## oxygen-vacancy–chlorine complex near the interface of an amorphous La2O3 film on amorphous SiO2, z = 0.5 Å into amorphous La2O3, with z = 0 at interface 1
hybrid DFT (HSE06) results
remark: one site in one model; shallow levels aren't counted; includes a wider rearrangement of the stack; its depth differs with its charge
stable charge state at the VBM of amorphous La2O3: 1 e
stable charge state at the CBM of amorphous La2O3: -1 e